Simulation summary

Within r2SCAN+rVV10, anti-Ruddlesden–Popper Ca₄Bi₂O(001) covered by fcc Ag(100) is found to have a shortest interfacial contact distance of 2.84 Å and an interface dipole potential step ΔV of 1.17 eV.

Within r2SCAN with HSE06 band edges, RhGe deposited on Si(001) is found to have a Schottky barrier height for electrons of 0.579 eV and a Schottky barrier height for holes of 0.540 eV.

Be₂Si₂AsP₃ (C2) was studied in r2SCAN meta-GGA, where its net spin moment equals 0.00 Bohr magnetons per atom.

cubic GaP(110) covered by HfO₂(010) [Pbca] was studied in r2SCAN+rVV10, where its work per unit area to separate the interface into two free surfaces equals 1.51 J m-2, its shortest interfacial contact distance equals 1.93 Å and its interface dipole potential step ΔV equals -0.516 eV.